Calculated properties

With hybrid DFT (HSE06), we obtain for the (100) RbGdTe4 surface [P4/nbm] (10.1 Å slab) a largest spin moment on one atom of 6.907 μB.
With DFT (r2SCAN), we obtain for MnB3 [C2/m] a net magnetic moment of 0.38 μB per atom.
With DFT (PBEsol), we obtain for ZrMnIn3 [P2/m] (remark: not the ground state) a density of states within about 0.4 eV of the Fermi level of 0.613 states/eV per atom, a spin polarisation near the Fermi level of -7.97 %, a largest spin moment on one atom of 3.581 μB and an energy of mixing from Mn2In3 and Zr2In3 in the P4/m structure of 12.16 meV/atom.
Calculations on the (11-20) RuIrNi2Al4 surface [R-3m] (10.4 Å slab) with HISS yield a computed band gap of 0.00 eV.
With DFT (PBEsol), we obtain for Rb2PuO2Br4 [C2/m] a volume of 30.4 Å³ per atom.
Calculations on a neutral vacancy on the Mg sublattice (V_Mg) in CsMgBr3 [P63/mmc] (30-atom supercell, elemental reference states) with AM05 (remark: doubtful: it includes the strain energy of another functional's geometry) yield a formation energy of 6.47 eV.
With HISS, we obtain for the (110) surface of Mo2RhNi [Pmmm] (11.0 Å film) a density of states within about 0.2 eV of the Fermi level of 0.637 states/eV per atom.
Calculations on a Si-for-C substitution (Si_C) in Ta3Al2C [P4132] (site fraction 1/4) with DFT (r2SCAN) yield a substitution energy of 2.75 eV.
Calculations on the (010) KTlCdSnTe4 surface [I222] (16.8 Å slab) with DFT (PBEsol) yield a computed band gap of 1.16 eV.
With hybrid DFT (HSE06), we obtain for the (11-20) InAl3N2As2 surface [P3m1] (3.6 Å slab) an ionization potential of 6.04 eV.
Calculations on VIr5 [Cmmm] with hybrid DFT (HSE06) (remark: doubtful: it includes the strain energy of another functional's geometry) yield a formation energy of -0.39 eV per atom.
Calculations on the (100) Hg3Zn2Te5 surface [Imm2] (6.7 Å slab) with hybrid DFT (HSE06) yield a computed band gap of 1.79 eV.
With r2SCAN+rVV10+SOC, we obtain for SnPbCd2Br4I4 [P-1] (remark: doubtful: it includes the strain energy of another functional's geometry) an energy of mixing from PbCdBr2I2 and SnCdBr2I2 in the C2/m structure of 0.109 meV/atom.
With hybrid DFT (HSE06), we obtain for the (001) MoRh2 surface [Pnma] (4.1 Å slab) a work function of 4.02 eV.
With DFT-LDA, we obtain for the (001) surface of scheelite-type ScVO4 [I41/a] (7.9 Å film) an ionization potential of 8.13 eV.
Calculations on a neutral Se antisite on the S site (Se_S) (site 2 of 4) in Hf3TaS4Se4 [Cm] (24-atom supercell, elemental reference states) with PET-OMat-S (machine-learned potential) (remark: doubtful: it includes the strain energy of another functional's geometry) yield a formation energy of 0.47 eV.
With HSE12, we obtain for the (110) BaSr4Ca8 surface [C2/m] (10.3 Å slab) a computed band gap of 0.00 eV.
Calculations on a Sn-for-Sb substitution (Sn_Sb) (next to 4 In) in In3Ga3As4Sb2 [Pmm2] (site fraction 1/4) with SevenNet-0 (machine-learned potential) yield a substitution energy of 0.39 eV.
Calculations on WSi2C3 [I-4m2] with hybrid DFT (HSE06) yield a computed band gap of 0.00 eV.
With hybrid DFT (HSE06), we obtain for the (10-10) surface of VGaO3 [P63/mmc] (8.2 Å film) (remark: doubtful: it includes the strain energy of another functional's geometry) a surface energy of 1.18 J/m².
Calculations on a Ge-for-Ga substitution (Ge_Ga) (next to 1 P and 3 Sb) in Ga8P3As2Sb3 [P3m1] (site fraction 1/24) with DFT (r2SCAN) yield a lattice constant a of 4.072 Å, a lattice constant c of 26.85 Å, a mean distance from the doped site to its 4 nearest neighbours of 2.546 Å and a change in volume per atom of 0.426 %.
Calculations on Zr8Ni2AlGa [P422] with MACE-MPA-0 (machine-learned potential) yield a bulk modulus of 109 GPa.
Calculations on a Zn-for-Fe substitution (Zn_Fe) (next to 8 Fe) in D03-ordered Fe3Al (site fraction 1/24) with BEEF-vdW (remark: doubtful) yield a net spin moment of the cell of 47.09 μB.
With DFT-LDA, we obtain for a neutral vacancy on the Zn sublattice (V_Zn) (site 2 of 4) in Cd3Zn4S7 [Cm] (supercell of 28 atoms) (remark: doubtful) a net spin moment of the cell of 0.111 μB and a largest spin moment on one atom of 0.031 μB.
Calculations on a Ga-for-Hg substitution (Ga_Hg) in Mg2CdHgTe4 [P3m1] (site fraction 1/4) with DFT (r2SCAN) (remark: doubtful: the moment doesn't fit the electron count, so bands are partly filled on this k-mesh) yield a net spin moment of the cell of 0.556 μB and a largest spin moment on one atom of 0.120 μB.
With optB88-vdW, we obtain for a Zr-for-Ta substitution (Zr_Ta) in TaW7 [Pm-3] (site fraction 1/8) (remark: doubtful) a density of states within about 0.4 eV of the Fermi level of 0.527 states/eV per atom.
Calculations on the (010) Mg3Se2Te surface [Cc] (6.5 Å slab) with DFT (r2SCAN) yield a surface energy of 0.47 J/m².
With DFT (PBEsol), we obtain for a Sm-for-Y substitution (Sm_Y) (site 3 of 3) in LaY5Sb6 [C2/m] (site fraction 1/15) a density of states within about 0.4 eV of the Fermi level of 0.375 states/eV per atom, a spin polarisation near the Fermi level of 51.76 %, a net spin moment of the cell of 5.447 μB and a largest spin moment on one atom of 5.496 μB.
With hybrid DFT (HSE06), we obtain for a neutral vacancy on the Ta sublattice (V_Ta) in SrTa3O6 [R3m] (50-atom supercell, elemental reference states) (remark: doubtful: it includes the strain energy of another functional's geometry) a formation energy of -1.16 eV.
Calculations on Hf3ZrTaS6Se4 [Cm] with rev-vdW-DF2 yield a formation energy of -1.45 eV per atom.
Calculations on Ir3Se2Te4 [C2/m] with DFT (r2SCAN) yield a formation energy of -0.39 eV per atom.
With DFT (PBEsol), we obtain for TaMn5Al4 [P4/mmm] a density of states within about 0.4 eV of the Fermi level of 0.876 states/eV per atom, a spin polarisation near the Fermi level of -65.14 % and a largest spin moment on one atom of 2.024 μB.